Calculated properties

| Compound | Space group | Case | Functional | Remark | Result |
|---|---|---|---|---|---|
| the Σ29 (730)[001] symmetric tilt grain boundary in fcc Rh | - | - | r2SCAN + Landauer transport | this method missed its lab check | specific resistance 0.454 fΩ m²; mean electron reflection probability 51.7 %; Landauer conductance per area 1.139 ×10¹⁵ S/m² |
| interstitial Cl in amorphous In-Ga-Zn oxide (In:Ga:Zn = 2:2:1) | - | at a site where it rests at charge -1 as a chloride ion, with Cl bonded to In at 2.60 Å, In at 2.61 Å, In at 2.65 Å, In at 2.86 Å, Fermi level at the conduction band minimum, against ½Cl2 | HISS | a learned potential made the glass; not checked against measurements; one site in one model | formation energy (charge -1) -1.70 eV |
| gaseous triethylphosphine (PEt3) | - | C atom (bonded to 2 H, C and P; one of 3 alike), isolated molecule | r2SCAN+rVV10 | - | bond length C-H 1.09 Å; bond length C-C 1.53 Å; bond length C-P 1.85 Å |
| MoSn2 | P6222, no. 180 | DFT-r2SCAN optimised crystal structure | r²SCAN | - | product ρλ of resistivity and mean free path (constant mean free path, along a) 23.8 ×10⁻¹⁶ Ω m²; product ρλ of resistivity and mean free path (constant mean free path, along c) 62.1 ×10⁻¹⁶ Ω m²; product ρλ of resistivity and mean free path (constant mean free path, from the conductivity's mean over directions) 29.9 ×10⁻¹⁶ Ω m² |